According to r²SCAN, a substitutional S on the site of a threefold N with three Ga neighbours, near an interface of Si3N4 on polar GaN (1.0 Å into the GaN from interface 2, the N face, (000-1), of GaN against Si3N4) (remark: one site in one model; not checked against measurements) has a passivation reaction energy (negative if exothermic) exchanging atoms with orthorhombic S8 and N2 molecules (Fermi level at mid-gap of GaN) of -1.03 eV.